Calculated properties

r2SCAN ΔSCF on r2SCAN+rVV10 geometries run on hydroxylated (1̄11) surface of monoclinic HfO₂ with 2.3 terminal and 2.3 bridging OH groups per nm², Hf atom (in HfI2; bonded to 2 I, and to 3 O of the surface) of the adsorbed product of the step O-H* + O-HfI3* → (O)2HfI2* + HI (earlier: HfI4 binds at O-H and loses I as HI), coverage 0.76 per nm² (remark: its lab check passed, but had no case like this; the product may have lower forms; less sure for a transition metal in a compound) finished: core-level Hf 4f7/2 binding-energy shift (relative to the substrate's own line) = -0.26 eV, initial-state part of the Hf 4f7/2 shift (relative to the substrate's own line) = -0.19 eV, final-state (screening) part of the Hf 4f7/2 shift (relative to the substrate's own line) = -0.07 eV
HSE06 on r2SCAN+rVV10 geometries run on polar orthorhombic Hf₀.₅Zr₀.₅O₂ (space group 29) with a cation-site Ti fraction of 3.12%, stress-free, one quasi-random Zr16Hf15TiO64 cell, uniform polarization reversal through the tetragonal structure finished: calculated band gap (at the transition state) = 5.00 eV
transition-state theory on HSE06-D3(BJ)//r2SCAN+rVV10 run on amorphous Al2O3 with 7.2 OH per nm², HfCl4 adsorbed on a full inhibitor layer of (dimethylamino)trimethylsilane (bound by SiMe3(NMe2) + H* → SiC3H9* + C2H7N; 2.7 per nm²), 1.11 nm² cell, gas at 10 Pa (remark: not checked against measurements; one patch of a glass that a learned potential made; the slab has a lower form; with estimated vibrations) finished: log10 of the equilibrium fractional coverage by the intact molecule, ignoring reactions (250 °C) = -5.6
DFT (r2SCAN) run on wurtzite GaN alloyed with Ca and Hf at 16.7% and 16.7% of the cation sites, respectively, (0001) film at 0% biaxial strain, one quasi-random Ga32Ca8Hf8N48 cell (remark: not checked against measurements) finished: static permittivity perpendicular to c (at fixed strain) = 11.08, static permittivity along c (at fixed strain) = 13.72
B2GP-PLYP-D3(BJ)//ωB97X-D3(BJ) run on gaseous IrCl3(NH2), name: amidotrichloroiridium (remark: not checked against measurements; spin-contaminated; a ground state's spin is unsure) finished: adiabatic electron affinity = 3.87 eV
hybrid DFT (HSE06) run on HfZrO4 [Pc], Mg on Hf's site, polar orthorhombic phase, Hf and Zr in alternate (001) planes, charge -1, spin 1/2, about C1 symmetry, nucleus: Mg with 6 O at 2.10 to 2.21 Å, part of the defect, 2.11 Å from the atom with the most spin (remark: the isotropic part lacks core polarization) finished: isotropic ²⁵Mg hyperfine coupling a = 2.68 MHz, axial ²⁵Mg hyperfine coupling b (A∥ = a + 2b) = -0.25 MHz
rev-vdW-DF2 run on CCHCHCH(C)O* → CCHCHCHO* + C* on Ru(101̄1) finished: C-C distance in the transition state (breaking bond) = 2.15 Å, magnitude of the transition state's imaginary frequency (rigid slab) = 358 cm-1, net Bader charge on the adsorbate in the transition state = -1.45 e, zero-point correction to the forward barrier = -0.04 eV
r2SCAN ΔSCF on r2SCAN+rVV10 geometries run on bare NiSi(010), in the setting Pnma, whose b is the shortest axis, surface Ni atom (bonded to 4 Si, and to Se of the adsorbate; 0.2 Å above the adsorbate-free surface's top heavy atom) beside intact adsorbed H2Se, coverage 0.89 per nm² (remark: its lab check passed, but had no case like this; the thin slab distorts; the surface is metastable, as it has a lower form; its calibration, in a metal, may not carry over; at best metastable, as a reacted form is lower) finished: core-level Ni 2p3/2 binding energy (from the Fermi level, calibrated to one measured line) = 853.04 eV
scalar-relativistic r2SCAN run on single gas-phase pair of neutral Co and Re atoms, lowest electronic state found finished: energy of the next electron configuration found above the lowest (0.3 Å apart) = 0.01 eV, energy of the next electron configuration found above the lowest (0.35 Å apart) = 0.14 eV, energy of the next electron configuration found above the lowest (0.45 Å apart) = 0.76 eV, energy of the next electron configuration found above the lowest (0.5 Å apart) = 0.44 eV, energy of the next electron configuration found above the lowest (0.6 Å apart) = 0.51 eV, energy of the next electron configuration found above the lowest (0.7 Å apart) = 0.80 eV
ωB97M-V//r2SCAN+rVV10 run on amorphous Si3N4 with 4.3 NH2 and 4.3 NH per nm², reaction [C4H8O]* + Mo(CO)6 → [C4H8O]Mo(CO)5* + CO at a full inhibitor layer of butanal (bound by butanal → C4H8O*; 0.9 per nm²), 1.16 nm² cell (remark: not checked against measurements; a higher saddle may lie on the way; from a constrained structure, not a true saddle; its edge-sharing tetrahedra may be unusually reactive; one patch of a glass that a learned potential made; the slab has a lower form) finished: transition-state energy (relative to the separated reactants) = 1.96 eV, activation barrier (from the adsorbed state) = 2.63 eV
PBE0-D3(BJ) on r2SCAN+rVV10 geometries run on glassy InGaZnO₄, reaction Zn-O + HF → Zn-F + H-O of one molecule with one Zn-O bond, at one 2 Å bond picked for a low transition state, with the attacked Zn bonded to 4 O, and the leaving O to 1 Ga, 2 Zn and 1 In at angles of 111°, 120° and 122° to the bond (remark: the same calculation in r2SCAN+rVV10 missed its lab check on reaction energies; a learned potential made the glass; other bonds change too; the search is unsure in glasses with a metal; the molecule falls apart with no barrier) finished: reaction energy (from the free gas and the empty glass, negative if favourable) = -0.31 eV
r2SCAN+rVV10 run on amorphous SiO₂ surface with a coverage of 4.1 OH/nm², etch step (*O)SiF3 + PF5(g) → *OPF4 + SiF4(g) (PF5 breaking the last Si-O back bond; once the site has reacted with 2 HF), at the Si that starts bonded to F at 1.56, F at 1.57, F at 1.57 and O at 1.60 Å, whose 1.60 Å bond breaks, 1.45 nm² cell (remark: this method missed its lab check on barriers; one patch of a glass that a learned potential made; one site of one small amorphous model; the surface is metastable, as it has a lower form) finished: activation barrier (from the adsorbed state) = 1.23 eV, transition-state energy (relative to the separated reactants) = 0.76 eV, reverse barrier (from the adsorbed products) = 1.04 eV, overall barrier (largest rise from any state to a later one, desorption included) = 1.23 eV
ωB97M-V/SMD//B3LYP-D4 run on the aqueous cleavage of the Si-Si bond of SiH2(SiH3)-SiH3 (a cluster model of silicon) by HF, no further explicit waters, etchant at 1 mol/L, direct path with no adduct (remark: this method missed its lab check; the change with temperature is unreliable) finished: Gibbs energy barrier at 80 °C (largest rise from the reactants or any minimum reached first) = 193.5 kJ/mol, log10 of the Eyring rate per bond in s⁻¹ (80 °C, 1 mol/L of etchant) = -15.8
RPBE-D3//r2SCAN+rVV10 run on SiMe2(NMe2)2 adsorbed on bare β-Ga2O3(010), coverage 0.73 per nm², reacted: split into SiC4H12N (on Ga and O) and C2H6N (on Ga), 1 Si-N bond opened (remark: not checked against measurements; the surface is metastable, as it has a lower form; other products may be lower) finished: reactive adsorption energy from the gas (negative if exothermic) = -3.45 eV
r2SCAN-D4/SMD//B3LYP-D4 run on breaking in water of the zirconium–oxygen bond of Zr(OH)₃-OZr(OH)₃, a cluster mimicking ZrO₂, by NH₂OH binding through its own oxygen, 3 further explicit waters, etchant at 1 mol/L, direct path with no adduct (remark: this method missed its lab check; the metal has fewer neighbors than in many solids, so may react far more easily than its film; the metal may hold too few waters; ωB97M-V's barriers on metals are below measured ones; forms with a further bridge, which can be much lower, were left out) finished: Gibbs energy barrier at 25 °C (largest rise from the reactants or any minimum reached first) = 47.2 kJ/mol, log10 of the Eyring rate per bond in s⁻¹ (25 °C, 1 mol/L of etchant) = 4.5
PBE0-D3(BJ) run on gaseous Hf(OH)(OMe)3 finished: dipole moment = 0.73 D, HOMO energy = -7.57 eV, calculated HOMO-LUMO gap = 7.24 eV, zero-point energy = 356.3 kJ/mol, standard entropy at 298 K = 530 J/(mol K), harmonic wavenumber of the strongest infrared band = 1228 cm-1
HSE06 on r2SCAN+rVV10 geometries run on tetragonal (P42/nmc) Hf₀.₅Zr₀.₅O₂ doped with 6.25 at.% Ce (cation basis), clamped to the polar phase's (001) plane at 0% biaxial strain, in its own lowest orientation, one quasi-random Hf15Zr15Ce2O64 cell (remark: not checked against measurements) finished: calculated band gap (counting any defect levels) = 4.24 eV
rev-vdW-DF2//r2SCAN+rVV10 run on Si(100)-(2×1):H with one H on each dimer atom, etch step (*Si)2(*SiH)SiH + Cl2(g) → (*Si)2SiHCl + *SiHCl (Cl2 breaking the Si-Si dimer bond), 1.18 nm² cell (remark: r2SCAN+rVV10 missed its lab check on barriers; a lower path may exist) finished: activation barrier (from the adsorbed state) = 0.18 eV, transition-state energy (relative to the separated reactants) = -0.02 eV, reverse barrier = 3.22 eV, overall barrier (largest rise from any state to a later one) = 0.18 eV
TASK on r2SCAN geometries run on InP (F-43m) with C on 3.7% of the P sites (7.3×10²⁰ cm⁻³), periodic array of neutral dopants, at the undoped r2SCAN+rVV10 lattice, no spin-orbit coupling (remark: the same calculation in HSE06 missed its lab check) finished: calculated change in the band gap on doping (between the host-like band edges) = -0.221 eV
PBE0-D3(BJ)//ωB97X-D3(BJ) run on gaseous CHClBr, name: bromochloromethyl radical (remark: not checked against measurements) finished: vertical ionization energy = 8.51 eV, vertical electron affinity = 0.38 eV, adiabatic electron affinity = 1.36 eV, anion vertical detachment energy = 2.46 eV
ωB97M-V/SMD//B3LYP-D4 run on intermediate in the aqueous oxidation of the Ge-Si bond of GeH(SiH3)(OH)-SiH3 (a cluster model of SiGe) by peracetic acid, 3 further explicit waters, etchant at 1 mol/L, multistep oxidation; at this point: with the bond whole finished: Ge-Si Wiberg bond order (bond to the leaving group) = 0.87, intrinsic atomic orbital charge on the central Ge = 0.37 e, intrinsic atomic orbital charge on the leaving Si = 0.60 e
rev-vdW-DF2 run on SiO adsorbed on Ir(111) finished: zero-point energy change on adsorption = 0.05 eV, net Bader charge on the adsorbate = 0.68 e, work function change on adsorption (one adsorbate per 1.03 nm²) = 0.99 eV, highest harmonic wavenumber of the adsorbate = 1143 cm-1
RPBE run on Ag at the fcc Cu Σ13 (431)[1̄11] symmetric tilt boundary, one solute atom per 0.98 nm² (remark: the same calculation in r2SCAN missed its lab check) finished: segregation energy from a substitutional site in bulk Cu (negative if bound) (most stable site) = -0.53 eV
ωB97M-V/SMD//B3LYP-D4 with no outer waters run on [Sn(NH₃)₄]2+ (solvent: water), distorted seesaw, singlet finished: intrinsic atomic orbital charge on Sn = 1.06 e, mean intrinsic atomic orbital charge per ammonia ligand = 0.24 e, intrinsic atomic orbital charge on the most positive H = 0.350 e
HSE06 on r2SCAN geometries run on amorphous mixed oxide of indium, gallium and zinc in the atomic proportions 4:2:3, O atom (of those within 4 Å) whose 1s level changes most at an O vacancy (charge +2) (remark: such values missed their lab check; a learned potential made the glass; some sites aren't minima in HSE06; some sites include a lasting rearrangement of the glass) finished: size of the quadrupole coupling C_Q of ¹⁷O (mean over 21 sites) = 3.55 MHz, size of the quadrupole coupling C_Q of ¹⁷O (lowest of 21 sites) = 1.43 MHz, size of the quadrupole coupling C_Q of ¹⁷O (highest of 21 sites) = 6.10 MHz, scatter (1σ) of the size of the quadrupole coupling C_Q of ¹⁷O (over 21 sites) = 1.44 MHz, size of the quadrupole coupling C_Q of ¹⁷O (mean over the 3 sites where it's bonded to 2 In, 1 Ga and 1 Zn) = 1.96 MHz, size of the quadrupole coupling C_Q of ¹⁷O (mean over the 3 sites where it's bonded to 3 In and 1 Zn) = 3.47 MHz
optB88-vdW//rev-vdW-DF2 run on reaction OH* → H* + O* on Co/Si-terminated CoSi(100) precovered with 15.4 Si per nm², 1.17 nm² cell (remark: not checked against measurements; the surface itself rearranges; the layer rearranges into a higher form than its reference, and a lower one may exist) finished: reaction energy (each species adsorbed separately) = -0.63 eV
r2SCAN+rVV10 run on Pca2₁ ZrO₂ with 6.25% Sc on cation sites and 3.12% F on anion sites, stress-free, one quasi-random Zr30Sc2O62F2 cell, uniform polarization reversal with the polar and spacer layers swapping roles (remark: not checked against measurements; the band's highest image may be no saddle; another path to the same state is lower) finished: switching barrier = 114.0 meV per formula unit
r2SCAN+rVV10 run on bilayer 3R-WSe₂ with stacking sequence AbA-BcB from bottom to top, at -2% biaxial strain, sites lettered from the bottom, anions in capitals (remark: not checked against measurements) finished: interlayer spacing between the facing atomic planes = 3.315 Å, electrostatic potential step (vacuum above minus below) = -40.6 mV, interlayer shear mode of rigid layers = 13.4 cm-1, interlayer breathing mode of rigid layers = 24.3 cm-1, splitting of the top two valence bands at K = 46 meV, mean electrostatic potential at the upper layer's atoms minus the lower's = -38.8 mV
r2SCAN+rVV10 run on wurtzite AlN alloyed with Mg and Si at 8.33% and 8.33% of the cation sites, respectively, (0001) film at +2% biaxial strain, one quasi-random Al40Mg4Si4N48 cell finished: density = 3.166 g/cm³, effective polar phonon frequency (perpendicular to c) = 629 cm-1, effective polar phonon frequency (along c) = 589 cm-1
DFT (r2SCAN) run on amorphous In-Ga oxide (In:Ga = 1:1), O atom (bonded to 2 In and 1 Ga; 3.54 Å from the defect) at an O vacancy holding two H (charge +2; as one H on metal and a hydroxyl; the missing O was bonded to 2 In and 1 Ga; nearest metals Ga at 1.9 Å, In at 2.3 Å, In at 2.3 Å, Ga at 3.6 Å and In at 3.7 Å) (remark: not checked against measurements; a learned potential made the glass; without the cell's charged background, about 0.2 eV higher per unit of positive charge; with the core hole its sign may differ) finished: initial-state O 1s binding-energy shift (relative to its element's mean in the defect-free film) = 0.19 eV, initial-state O 1s binding-energy shift (relative to the same atom without the defect) = 0.34 eV
DFT-LDA run on La,Nb co-doped antipolar orthorhombic Pbca ZrO₂ with 12.5% La and 12.5% Nb on the cation sites, stress-free, one quasi-random Zr24La4Nb4O64 cell (remark: not checked against measurements) finished: calculated band gap (counting any defect levels) = 2.70 eV
rev-vdW-DF2 run on reaction MoCp(CO)2(NO)* + O* → Mo(CO)2(NO)* + cyclo[CH(O)CHCHCHCH]* on Mo(321) (remark: this method puts whole depositions too far uphill) finished: reaction energy (each species adsorbed separately) = 1.11 eV